Within LDA, Sr3Cd2P4 (C2/m, no. 12) (remark: without LO-TO splitting) is found to have an ω_max(Γ) of 397 cm⁻¹.
Sc2PdSb3 (P-4m2, no. 115) was studied in HSE12s, where its computed band gap equals 0.00 eV.